DFT results

Task: estimate the LAK with a full core hole on r²SCAN geometries result for an O atom (neighbours Zn at 1.98 Å (which has 4 O), In at 2.08 Å (5 O), In at 2.13 Å (4 O), Ga at 2.32 Å (4 O); 2.23 Å from the defect) at an O vacancy (charge 0; the missing O was bonded to 1 In, 2 Ga and 1 Zn; nearest metals Ga at 1.5 Å, Ga at 1.7 Å, Zn at 2.2 Å, In at 2.4 Å and Ga at 3.5 Å) in InGaZnO$_4$ in the amorphous state (1 eV broadening, energies calibrated against the measured ZnO peak) (remark: such values missed their lab check; a learned potential made the glass).
Answer: onset of the O K-edge absorption (where the cross-section reaches 0.25 Mb) 531.15 eV, centroid of the O K-edge absorption (over 528 to 548 eV) 538.15 eV, peak energy of the O K-edge absorption (1st of 5 peaks) 533.0 eV, peak energy of the O K-edge absorption (2nd of 5 peaks) 535.7 eV, peak energy of the O K-edge absorption (3rd of 5 peaks) 537.2 eV and peak energy of the O K-edge absorption (4th of 5 peaks) 538.8 eV